MgLaPd2Ge2 [P-3m1], (10-10) surface, 15.0 Å film
functional: PBEsol+DMFT
calculated energy gap: 0.00 eV

AuGaTe₂ [Ibam], two-dimensional crystal, N = 2 layers
functional: SCAN
calculated energy gap: 0.67 eV